{"formula": "Pt5MoV4 (1 1 0) surface", "sg": "P4/mmm", "case": "3.8 Å thick", "xc": "r²SCAN", "calculated energy gap [eV]": 0.00}
{"formula": "Nb5Se2", "sg": "I4/mmm", "xc": "LDA", "calculated energy gap [eV]": 0.00}